| Crystal | Space group | Case | Functional | Remark | Result | experiment |
|---|---|---|---|---|---|---|
| Er4NiCd | F-43m, no. 216 | - | DFT-PBE | - | formation energy per atom -0.32 eV atom⁻¹ | - |
| CrPSe4 | - | ultrathin sheet | rSCAN | - | electron affinity 5.08 eV | - |
| Fe9MnPtPd | Pm | - | DFT-PBEsol | - | net magnetic moment μ 2.10 μ_B/atom | - |
| BaMn3V4O12 | P1, no. 1 | - | DFT-r2SCAN | - | largest local magnetic moment (spin contribution) 4.400 μ_B | - |
| Sn2CGe | Pmn21, no. 31 | - | DFT (LDA) | - | volume 20.7 Å³ per atom | - |
| SnSi3O8 | Fmm2, no. 42 | - | SevenNet-0 (machine-learned potential) | without LO-TO splitting | highest optical phonon frequency at Γ 1161 cm⁻¹ | - |
| alpha-SnO | P4/nmm, no. 129 | - | DFT (LDA) | doubtful: so small a gap may close between the k-points | calculated bandgap 0.03 eV | band gap 0.7 eV |
| Zr2Al3C4 | P63/mmc, no. 194 | -1% equibiaxial strain in (11-20) | SevenNet-l3i5 (machine-learned potential) | - | volume 12.0 Å³ per atom | - |
| Al3PAsSb | P3m1, no. 156 | [0001]–[11-20] shear strain: +1.5% | DFT-r2SCAN | - | strain energy 0.614 meV per atom; stress in shear 0.543 GPa | - |
| VOBr | - | ultrathin sheet, biaxial strain ε∥ = +1% | DFT-r2SCAN | - | valence band maximum below the vacuum level 5.61 eV | - |
| Ti2Nb2CN3 | Pmmm, no. 47 | -0.5% [010] uniaxial strain | DFT-PBEsol | - | distance from carbon to the furthest atom in its first coordination sphere 2.145 Å; mean ε_trans 0.085 % | - |
| AlPb2BiO6 | Fm-3m | - | LAK | doubtful: the gap is so narrow that the bands may be inverted | average electron effective mass 0.21 m_0 | - |